Computed values

At the GGA-PBEsol level, V8Ru (I4/mmm) shows an average volume per atom of 12.9 Å3/atom.